We ran HSE06 on the (010) surface of VPd5 (space group Cmmm) (11.4 Å film) (remark: doubtful) and found that its work function φ is 4.86 eV.

We ran r²SCAN on the (100) facet of Co3Ni2O8 (space group #12) (4.4 Å film) and found that its work function φ is 5.60 eV.

When the (110) facet of MgIrAgIn (space group #216) (9.1 Å film) is calculated with HSE06 (remark: doubtful), the work function φ is 4.29 eV.

When a 2D form of WOF3 (space group #63) (1 layer) is calculated with HSE06, the work function φ is 5.39 eV.

When the (001) facet of Pd5Ag2 (space group #15) (10.7 Å film) is calculated with r2SCAN+SOC, the work function φ is 4.69 eV.

When the (110) facet of La4AgAl (space group #123) (10.9 Å film) is calculated with r2SCAN+SOC, the work function φ is 3.06 eV.

We ran HISS on a (0001) film of Ti4In3 (about 12 Å thick ({0001} on the underlying hexagonal axes), with Zn for the outermost In) and found that its work function φ is 3.98 eV.

When the (10-10) surface of ZrNiGe (space group P63mc) (7.1 Å film) is calculated with r²SCAN, the work function φ is 4.78 eV.

We ran LDA on the (001) surface of MgIrO4 (space group P21/c) (5.0 Å film) and found that its work function φ is 5.72 eV.

When a (0001) film of MgGa2 (about 10 Å thick, with Sn for the outermost Ga) is calculated with TASK, the work function φ is 4.42 eV.

We ran r2SCAN+SOC on the (110) facet of RuPdGa2 (space group #225) (8.5 Å film) and found that its work function φ is 4.82 eV.

When the (001) facet of ScNbGe (space group #129) (7.4 Å film) is calculated with HSE06, the work function φ is 2.45 eV.